{"formula": "NaH2N", "sg": "P-421m", "case": "-1.5% biaxial strain in the (001) plane, other dimensions held", "xc": "PET-OMat-S+D3(BJ) (machine-learned potential)", "frequency of the lowest Γ-point optical mode (negative values denote imaginary frequencies) [cm-1]": 150.8}
{"formula": "Ba1 Cd1 O1 Se1", "sg": "P63mc, no. 186", "xc": "r²SCAN", "frequency of the lowest Γ-point optical mode (negative values denote imaginary frequencies) [cm-1]": 41.97, "direction-averaged lattice contribution to the thermal conductivity at 300 K [W m⁻¹ K⁻¹]": 3.258, "basal-plane (⊥ c) lattice thermal conductivity at T = 300 K [W m⁻¹ K⁻¹]": 3.727, "lattice thermal conductivity in the c direction at 300 K [W m⁻¹ K⁻¹]": 2.319, "average κ_L at 300 K (isotopically pure) [W m⁻¹ K⁻¹]": 3.296}
{"formula": "Al1 B3 N4", "sg": "P-43m, no. 215", "case": "+1.5% [111] uniaxial strain", "xc": "r²SCAN", "frequency of the lowest Γ-point optical mode (negative values denote imaginary frequencies) [cm-1]": 470.8, "direction-averaged lattice contribution to the thermal conductivity at 300 K [W m⁻¹ K⁻¹]": 114.6, "basal-plane (⊥ c) lattice thermal conductivity at T = 300 K [W m⁻¹ K⁻¹]": 116.9, "lattice thermal conductivity in the c direction at 300 K [W m⁻¹ K⁻¹]": 110.0, "average κ_L at 300 K (isotopically pure) [W m⁻¹ K⁻¹]": 120.6}
{"formula": "Cr-Pd compound Cr4Pd", "sg": "Fmmm, no. 69", "xc": "GGA-PBEsol", "frequency of the lowest Γ-point optical mode (negative values denote imaginary frequencies) [cm-1]": -98.16}
{"formula": "P3 Pd1 Si2", "sg": "Imm2, no. 44", "xc": "GGA-PBEsol", "frequency of the lowest Γ-point optical mode (negative values denote imaginary frequencies) [cm-1]": 108.6}
{"formula": "As6 Ga7 N1", "sg": "R3, no. 146", "xc": "PET-OMat-S (machine-learned potential)", "frequency of the lowest Γ-point optical mode (negative values denote imaginary frequencies) [cm-1]": 79.55}
{"formula": "As1 Ga2 In1 N2", "sg": "Imm2, no. 44", "case": "(001) plane strained biaxially by +1.5%", "xc": "GGA-PBEsol", "frequency of the lowest Γ-point optical mode (negative values denote imaginary frequencies) [cm-1]": 64.40}
{"formula": "indium titanium oxide (In2Ti2O7)", "sg": "C2/m, no. 12", "xc": "MACE-MPA-0 (machine-learned potential)", "frequency of the lowest Γ-point optical mode (negative values denote imaginary frequencies) [cm-1]": 105.3}
{"formula": "Hf1 S3 Se5 Sn3", "sg": "P3m1, no. 156", "case": "under uniaxial strain of +1.5% in the [11-20] direction, other dimensions fixed", "xc": "rVV10", "frequency of the lowest Γ-point optical mode (negative values denote imaginary frequencies) [cm-1]": 14.01}
{"formula": "Mo-Pt compound MoPt5", "sg": "P-62m, no. 189", "xc": "EAM (force field)", "frequency of the lowest Γ-point optical mode (negative values denote imaginary frequencies) [cm-1]": 58.78}
{"formula": "C2 Cr2 N1 Nb1", "sg": "Amm2, no. 38", "case": "lattice parameters set to NbW2C2N values", "xc": "GGA-PBEsol", "frequency of the lowest Γ-point optical mode (negative values denote imaginary frequencies) [cm-1]": 192.3}
{"formula": "Mn-Fe-Ga compound MnFe2Ga", "sg": "Fm-3m, no. 225", "case": "lattice parameters set to MnFe2Si values", "xc": "GGA-PBEsol", "frequency of the lowest Γ-point optical mode (negative values denote imaginary frequencies) [cm-1]": 252.3}
{"formula": "B19 MoRh", "sg": "Pmma", "xc": "HSE", "frequency of the lowest Γ-point optical mode (negative values denote imaginary frequencies) [cm-1]": -83.49}
{"formula": "Au2 Bi1 Ge2 Sb1", "sg": "Pm, no. 6", "case": "under uniaxial strain of +1% in the [001] direction, other dimensions fixed", "xc": "GGA-PBEsol", "frequency of the lowest Γ-point optical mode (negative values denote imaginary frequencies) [cm-1]": 37.93}
{"formula": "rubidium fluoride (RbF2)", "sg": "I4/mmm, no. 139", "case": "+1% [100] uniaxial strain", "xc": "GGA-PBEsol", "frequency of the lowest Γ-point optical mode (negative values denote imaginary frequencies) [cm-1]": 87.94}
{"formula": "Ir2CuAl", "sg": "P4mm", "xc": "GGA-PBEsol", "frequency of the lowest Γ-point optical mode (negative values denote imaginary frequencies) [cm-1]": 104.8}
{"formula": "Ag2 Hg1 Se4 Si1", "sg": "I-42m, no. 121", "case": "[110], [001] shear strain component = +4.5%", "xc": "r²SCAN", "frequency of the lowest Γ-point optical mode (negative values denote imaginary frequencies) [cm-1]": 14.69}
{"formula": "SrPbSO6", "sg": "P312", "case": "on the lattice of CaPbSO6", "xc": "HSE", "frequency of the lowest Γ-point optical mode (negative values denote imaginary frequencies) [cm-1]": 22.66}
{"formula": "Ge2 S7 Se3 Sn3", "sg": "P3m1, no. 156", "xc": "rVV10", "frequency of the lowest Γ-point optical mode (negative values denote imaginary frequencies) [cm-1]": 14.57}
{"formula": "molybdenum boride (Mo3B4)", "sg": "Immm, no. 71", "case": "lattice parameters set to Ta3B4 values", "xc": "r²SCAN", "frequency of the lowest Γ-point optical mode (negative values denote imaginary frequencies) [cm-1]": -65.63}
{"formula": "Cd1 Cu2 Ge1 S2 Se2", "sg": "Fmm2, no. 42", "case": "-3.6% (001) biaxial strain, out-of-plane dimension fixed", "xc": "HSE", "frequency of the lowest Γ-point optical mode (negative values denote imaginary frequencies) [cm-1]": 44.83}
{"formula": "In-Y-Al compound InYAl", "sg": "P63/mmc, no. 194", "xc": "HSE", "frequency of the lowest Γ-point optical mode (negative values denote imaginary frequencies) [cm-1]": 52.29}
{"formula": "Au2 Ge1 Te4 Zn1", "sg": "I-42m, no. 121", "xc": "GGA-PBEsol", "frequency of the lowest Γ-point optical mode (negative values denote imaginary frequencies) [cm-1]": 26.37}
{"formula": "ordered Ga0.6In0.4Bi", "sg": "I-4m2, no. 119", "case": "(100) plane strained biaxially by +2.4%", "xc": "GGA-PBEsol", "frequency of the lowest Γ-point optical mode (negative values denote imaginary frequencies) [cm-1]": 24.69}
{"formula": "iron(III) niobate (FeNbO4)", "sg": "Pnc2, no. 30", "case": "lattice parameters set to ScNbO4 values", "xc": "GGA-PBEsol", "frequency of the lowest Γ-point optical mode (negative values denote imaginary frequencies) [cm-1]": 78.33}
{"formula": "gadolinium vanadate (GdVO4)", "sg": "P4/nbm, no. 125", "case": "-1% [110] uniaxial strain", "xc": "HISS", "frequency of the lowest Γ-point optical mode (negative values denote imaginary frequencies) [cm-1]": 109.3}
{"formula": "BaWO4", "sg": "P21/m", "xc": "GGA-PBEsol", "frequency of the lowest Γ-point optical mode (negative values denote imaginary frequencies) [cm-1]": -56.73}
{"formula": "La3YO", "sg": "Pm-3m", "case": "at 0.5 GPa", "xc": "DFT-LDA", "frequency of the lowest Γ-point optical mode (negative values denote imaginary frequencies) [cm-1]": 91.79}
{"formula": "lanthanum scandium lutetium oxide (LaSc2LuO6)", "sg": "P3m1, no. 156", "case": "lattice parameters set to LaY2LuO6 values", "xc": "r2SCAN+D3(BJ)", "frequency of the lowest Γ-point optical mode (negative values denote imaginary frequencies) [cm-1]": 51.08, "mean high-frequency relative permittivity": 4.503, "polarization-averaged long-wavelength refractive index": 2.122, "Δn (n_e − n_o)": -0.038}
{"formula": "BaBi2S4", "sg": "R-3m", "xc": "DFT-LDA", "frequency of the lowest Γ-point optical mode (negative values denote imaginary frequencies) [cm-1]": 35.02}
{"formula": "magnesium cadmium sulfide (MgCd2S3)", "sg": "P-3m1, no. 164", "xc": "r²SCAN", "frequency of the lowest Γ-point optical mode (negative values denote imaginary frequencies) [cm-1]": 77.86, "mean high-frequency relative permittivity": 6.657, "polarization-averaged long-wavelength refractive index": 2.580, "Δn (n_e − n_o)": -0.009}
{"formula": "tantala (Ta2O5)", "sg": "Cmmm, no. 65", "case": "at 6 GPa", "xc": "SevenNet-0 (machine-learned potential)", "frequency of the lowest Γ-point optical mode (negative values denote imaginary frequencies) [cm-1]": 20.98}